Simulation summary

Formula & Space group & Method & Theoretical VBM–CBM gap [eV] \\
\hline
ordered K$_{0.5}$Na$_{0.5}$InTe$_2$ & I422 & mBJ & 1.52 \\